Compound, Symmetry, Case, Theory, Remark, Result
triclinic NiV2O6, -, -, DFT (PBEsol), -, longest distance from V to its first shell of neighbours 1.989 Å
VSnS4, No. 10, "biaxial ε∥ = +0.75%, (100) plane", PBE+D3(BJ), not the ground state, longest distance from V to its first shell of neighbours 2.398 Å; strain normal to the (100) plane -0.727 %
Ti3VO8, No. 8, "biaxial ε∥ = -1%, (001) plane", DFT (PBEsol), -, longest distance from V to its first shell of neighbours 2.100 Å; strain normal to the (001) plane 0.853 %
Li2VSe2, No. 42, -, DFT (PBEsol), -, longest distance from V to its first shell of neighbours 2.503 Å
V2WCN2, No. 38, -, DFT (PBEsol), -, longest distance from V to its first shell of neighbours 2.103 Å
InCrV2O8, No. 12, "biaxial ε∥ = -2%, (001) plane", DFT (PBEsol), -, longest distance from V to its first shell of neighbours 1.769 Å; strain normal to the (001) plane 1.624 %
VOCl, No. 59, -, r²SCAN+D3(BJ), -, longest distance from V to its first shell of neighbours 2.368 Å
HfTiV2O8, No. 35, -, DFT (r2SCAN), -, longest distance from V to its first shell of neighbours 2.033 Å
MgSc2V2Cd, No. 65, "biaxial ε∥ = +2.4%, (001) plane", DFT (PBEsol), -, longest distance from V to its first shell of neighbours 2.863 Å; strain normal to the (001) plane -2.979 %
WTi2VO8, C222, +2.4% uniaxial strain along [010], DFT (PBEsol), -, longest distance from V to its first shell of neighbours 1.999 Å; mean transverse strain -0.515 %
VRuO4, No. 65, -, DFT (PBE), -, longest distance from V to its first shell of neighbours 1.909 Å
Hf2V2CN3, C2/m, +1% biaxial strain in the (100) plane, DFT (r2SCAN), -, longest distance from V to its first shell of neighbours 2.339 Å; strain normal to the (100) plane -0.638 %
TaVO5, No. 62, "biaxial ε∥ = -1.2%, (001) plane", DFT (r2SCAN), -, longest distance from V to its first shell of neighbours 1.719 Å; strain normal to the (001) plane 1.438 %
HfVRe, No. 74, -, DFT (PBEsol), -, longest distance from V to its first shell of neighbours 2.579 Å
V2TaNbO8, No. 44, -, DFT (PBE), -, longest distance from V to its first shell of neighbours 2.038 Å
Ta3VO10, No. 38, "biaxial ε∥ = +1.5%, (100) plane", DFT (PBE), -, longest distance from V to its first shell of neighbours 1.991 Å; strain normal to the (100) plane -0.117 %
TiVCo2Si2, No. 31, "biaxial ε∥ = +1.5%, (001) plane", DFT (PBE), -, longest distance from V to its first shell of neighbours 2.897 Å; strain normal to the (001) plane -1.121 %
Zr2TiVSi4, No. 25, P = 3 GPa, DFT (r2SCAN), -, longest distance from V to its first shell of neighbours 2.533 Å; change in volume -2.166 %
Ti3VSi3Ge, Pm, -1% biaxial strain in the (010) plane, DFT (PBEsol), -, longest distance from V to its first shell of neighbours 3.010 Å; strain normal to the (010) plane 1.017 %
VWN2, Pmm2, -, DFT (r2SCAN), -, longest distance from V to its first shell of neighbours 2.117 Å
MnVNP, No. 9, "biaxial ε∥ = +1.6%, (001) plane", DFT (PBEsol), -, longest distance from V to its first shell of neighbours 2.094 Å; strain normal to the (001) plane -1.617 %
MnVO4, Cmmm, -2% biaxial strain in the (001) plane, DFT (PBE), -, longest distance from V to its first shell of neighbours 1.917 Å; strain normal to the (001) plane 1.853 %
TaNb2VO10, No. 6, uniaxially strained by +2% along [010], DFT (r2SCAN), -, longest distance from V to its first shell of neighbours 2.005 Å; mean transverse strain -0.572 %
W2MoVS8, No. 25, "biaxial ε∥ = -2%, (010) plane", PBE+D3(BJ), -, longest distance from V to its first shell of neighbours 2.352 Å; strain normal to the (010) plane 0.694 %